Task: estimate the r2SCAN+rVV10 result for C32H28Cl2CuN4 in P-1.
Answer: NN H–C separation 1.08 Å, NN N–C separation 1.32 Å, d_NN(C–C) 1.38 Å, NN N–Cu separation 1.95 Å and NN Cu–Cl separation 2.30 Å